Computed values

[HSE06] monoclinic hafnium oxide, W_Hf-Zr_Hf pair, charge +1, spin 1/2, about C1 symmetry, nucleus: O with 1 W at 1.91 Å and 2 Hf at 2.15 to 2.19 Å, 1.91 Å from the atom with the most spin: p-orbital spin population in the atom's PAW sphere = 0.002 electrons
[HSE06] corundum (alumina), Ru_Al, charge -2, spin 1/2, about C1 symmetry, nucleus: O with 3 Al at 1.75 to 1.90 Å and 1 Ru at 2.30 Å, 2.3 Å from the atom with the most spin (remark: this charge is never the stable one): p-orbital spin population in the atom's PAW sphere = 0.059 electrons